aqueous half-reaction [WO3(OH)]⁻ + 2 H2O + H⁺ + e⁻ ⇌ [WO(OH)4(H2O)]⁻ by r²SCAN-D4/SMD//B3LYP-D4 with 12 explicit outer waters (remark: the method's mean absolute error on like measurements is 0.30 V) -> standard reduction potential vs SHE -0.85 V
clean Ru(0001), reaction Ru(PhEt)(Et-chd) → Ru(PhEt)* + Et-chd* (Ru(PhEt)(Et-chd) = (1-ethyl-1,4-cyclohexadiene)(ethylbenzene)ruthenium) at a full inhibitor layer of (dimethylamino)trimethylsilane (bound by SiMe3(NMe2) → SiC5H14N* + ½ H2; 1.9 per nm²), 1.57 nm² cell, gas at 10 Pa by transition-state theory on optB88-vdW//r²SCAN+rVV10 (remark: not checked against measurements; from a constrained structure, not a true saddle; the inhibitors move aside, over an unknown barrier; with estimated vibrations) -> Arrhenius activation energy of the reaction from the adsorbed state (250 °C) 2.49 eV, log10 of the rate constant of the reaction from the adsorbed state in s⁻¹ (250 °C) -9.0, log10 of the reaction probability per collision (250 °C) -22.5
amorphous Si3N4 with 4.3 NH2 and 4.3 NH per nm², reaction RuO4 → RuO4* (in which the surface's Si-N bond parts) at a full inhibitor layer of hexafluoroacetylacetone (enol) (bound by Hhfac + NH2* → C5HO2F6* + NH3; 1.7 per nm²), less one molecule per cell,, 1.16 nm² cell, gas at 10 Pa by transition-state theory on HSE06-D3(BJ)//r²SCAN+rVV10 (remark: not checked against measurements; a structure isn't fully relaxed; from a constrained structure, not a true saddle; its edge-sharing tetrahedra may be unusually reactive; one patch of a glass that a learned potential made; the slab has a lower form; with estimated vibrations) -> log10 of the rate constant of the reaction from the adsorbed state in s⁻¹ (250 °C) -13.8
the gas-phase reaction Co(iPr-amd)2 + NH3 → Co(NH2)(iPr-amd) + HiPr-amd, iPr-amd: N,N'-diisopropylacetamidinato by r²SCAN-D4//PBE0-D3(BJ) (remark: not checked against measurements; the saddle lies below the separated products; the reactants first form a complex; the barrier from the reactants' complex may be much higher) -> activation enthalpy at 298 K (one step, from separated reactants) -23.6 kJ/mol
one Mg atom on defect-free freestanding single-layer 1H-MoTe₂ by HSE06+rVV10 on r²SCAN+rVV10 geometries (remark: not checked against measurements) -> barrier to pass through the sheet from where it lands 1.74 eV
zinc telluride, Sb at the Zn position, in the growth that favours it most, with chemical potentials relative to the elements of 0 eV for Sb and -0.85 eV for Zn by r²SCAN+rVV10 with HSE06 band edges (remark: a lower state may be missing; not checked against measurements) -> formation energy with Fermi level at valence band top (charge -3) 8.34 eV
the reaction C2H4* → 2 CH2* on Si-terminated C49-TiSi2(021) (axes a < c < b) by harmonic transition-state theory on RPBE//rev-vdW-DF2 -> log10 of the forward rate constant in s⁻¹ (200 °C) 3.3, log10 of the forward rate constant in s⁻¹ (300 °C) 5.0, log10 of the forward rate constant in s⁻¹ (400 °C) 6.2, log10 of the backward rate constant in s⁻¹ (300 °C, per site at unit coverages) 4.9, log10 of the reaction probability per collision from the gas (300 °C) -7.7
F solute atom at the Σ3 (112) symmetric tilt grain boundary about [11̄0] in fcc Al, one solute atom per 0.78 nm² by RPBE (remark: only its sign in r2SCAN was checked against measurements) -> Rice-Wang change in the work of separation per solute atom (negative if embrittling) (solute at its most stable site on either fracture surface) -1.44 eV
gas-phase dissociative electron attachment e⁻ + SiH3(tBu) → SiH2(tBu) + H⁻ by B2GP-PLYP-D3(BJ)//ωB97X-D3(BJ) (remark: not checked against measurements) -> thermochemical threshold energy at 0 K 3.34 eV
gas-phase reaction Zn(CF3)Cl → ZnCl + CF3 by PBE0-D3(BJ) -> Zn-C distance to the leaving ligand in the reactant 1.965 Å, total Wiberg-Mayer bond order to the leaving ligand 0.55, relaxed force constant of the bond that breaks 214 N/m, Bader charge on the leaving ligand in the reactant -0.44 e, electronic dissociation energy to unrelaxed fragments 307 kJ/mol
freestanding Hf₀.₅Zr₀.₅O₂ membrane with (001) faces and 6 cation layers, derived from the centrosymmetric Pbcn polymorph, indexed on a 5.0 × 5.7 × 5.2 Å cell, Hf and Zr in alternate planes, bare by r²SCAN on r²SCAN+rVV10 geometries (remark: not checked against measurements) -> surface energy (mean of both faces) 1.72 J/m2, energy relative to the bulk monoclinic (P21/c) phase 610.9 meV per cation, energy of the crystal that it was cut from relative to the bulk monoclinic (P21/c) phase 107.5 meV per cation, magnitude of the difference between its faces' vacuum levels 0.00 eV
amorphous form of InGaZnO₄, Zn atom (neighbours O at 1.98, 1.99 and 2.00 Å; H at 1.60 Å; nearest metal Zn at 2.75 Å; 1.6 Å from the defect) at an O vacancy holding one H (charge -1; as H on metal; the missing O was bonded to 1 Ga and 3 Zn; nearest metals Zn at 1.8 Å, Zn at 1.9 Å, Zn at 2.0 Å, Ga at 3.0 Å and In at 3.3 Å) by LAK ΔSCF on r²SCAN geometries (remark: not checked against measurements; a learned potential made the glass; it may ionize in a larger cell; metals trap two of the electrons, and in HSE06 such forms are almost never as stable as charge +1; without the cell's charged background, about 0.2 eV higher per unit of positive charge) -> core-level Zn 2p binding-energy shift (relative to its element's mean in the defect-free film) 0.15 eV
amorphous indium gallium zinc oxide with an atomic ratio of In:Ga:Zn = 1:4:1, O atom (neighbours Ga at 1.95 Å (which has 5 O), Ga at 1.99 Å (5 O), Ga at 2.01 Å (5 O), Ga at 2.08 Å (6 O)), defect-free, quenched sample 2 by LAK ΔSCF on r²SCAN geometries (remark: not checked against measurements; a learned potential made the glass) -> core-level O 1s binding-energy shift (relative to its element's mean in the defect-free film) 0.23 eV
amorphous HfO₂ with 6.7 OH/nm², reaction PhSH → SPh* + H* (by S-H scission; PhSH = benzenethiol), 1.19 nm² cell by r²SCAN+rVV10 (remark: one patch of a glass that a learned potential made) -> H-O distance at the transition state (a bond that the reaction forms) 1.32 Å, S-Hf distance at the transition state (a bond that the reaction forms) 2.77 Å, S-H distance at the transition state (a bond that the reaction breaks) 1.55 Å, lower bound on the transition state's imaginary frequency 441 cm-1
O vacancy with 2 added H atoms near the amorphous HfO₂/amorphous InGa₃Zn₂O₈ interface, 2.0 Å into the amorphous HfO2 from interface 1 by HISS (remark: one site in one model; one charge is only metastable; the passivant doesn't stay bonded at the defect; includes a wider rearrangement of the stack; the same calculation in HSE06 missed its lab check) -> transition level above valence band of amorphous InGa3Zn2O8 (+4/+2) 4.26 eV
the reaction (CH3)2NNH2* → N(CH3)2* + NH2* on N/Ti-terminated TiN(100) by rev-vdW-DF2 -> N-N distance in the transition state (breaking bond) 1.82 Å, magnitude of the transition state's imaginary frequency (rigid slab) 532 cm-1, net Bader charge on the adsorbate in the transition state -0.25 e, zero-point correction to the forward barrier -0.10 eV